Calculated properties

## monoclinic ZrO2 in P21/c, Tc on Zr's site, charge +1, spin 1, about C1 symmetry, nucleus: Zr with 7 O at 2.04 to 2.28 Å, 3.43 Å from the atom with the most spin
HSE results
spin-up minus spin-down electron count in the atom's Voronoi cell: 0.004 electrons
atomic s spin population ρs (PAW sphere): 0.002 electrons
spin-up minus spin-down p occupation in the atom's PAW sphere: 0.001 electrons
d-projected spin magnetization within the atom's PAW sphere: 0.002 electrons